{"compound": "amorphous SiO2 with 4.1 OH per nm²", "system": "band of the antisymmetric Si-O stretch of O bonded to two Si (one mode per cell) at the reacting site after the step O-H* + SiMe3(OEt) → O-SiMe2(OEt)* + CH4, 1.5 nm² cell", "method": "DFT (PBEsol)", "remark": "not checked against measurements; one small patch, and a learned potential made the glass; the product may have lower forms", "infrared intensity (per cell, field normal to the surface) [km/mol]": 240}
{"compound": "m-HfO₂(-111) surface, adsorbate-free", "system": "reaction H2S → SH* + H* (dissociative adsorption), 1.31 nm² cell", "method": "RPBE//r2SCAN+rVV10", "remark": "not checked against measurements", "adsorption energy before reaction (negative if bound) [eV]": -0.24, "reaction energy (from the separated reactants to the product) [eV]": -0.59, "reaction energy (from the separated reactants to the product, at the best site found) [eV]": -0.87}